Computed values

crystal & symmetry & system & theory & minimum energy found with respect to the nearest pair for charge 0 and defect–defect distance 5.07 Å [eV] \\
\hline
ZnTe & F-43m & Al on Zn's site next to P on Te's site & r2SCAN meta-GGA & 0.28 \\